{"formula": "Ir(hfac)(CO)2 adsorbed on Ir(111)", "case": "hfac: hexafluoroacetylacetonate", "xc": "rev-vdW-DF2", "maximum C–F bond distance in the adsorbate [Å]": 1.36}